Calculated properties

- amorphous form of ZrF4, reaction Zr* + 4 F* + 2 HNMe2(g) → Zr vacancy + ZrF2(NMe2)2(g) + 2 HF(g) at a top Zr atom (originally bonded to 6 F), 1.39 nm² supercell: RPBE//r²SCAN+rVV10 (remark: r2SCAN+rVV10 missed its lab check on which materials etch; one site of one small amorphous model) energy change of the overall reaction per etched atom 3.82 eV